Computed values

Within PBEsol, a sheet of GaSe (+0.8% biaxial strain in its plane) is found to have an electron affinity of 3.9 eV.

A two-dimensional structure of SbBiSe2Te was studied in PBEsol (remark: doubtful), where its electron affinity equals 4.4 eV.

Within PBEsol, a two-dimensional structure of SnHgBi4Te8 (remark: doubtful) is found to have an electron affinity of 5.0 eV.

A two-dimensional structure of Zn3CdBr8 was studied in LDA, where its electron affinity equals 4.0 eV.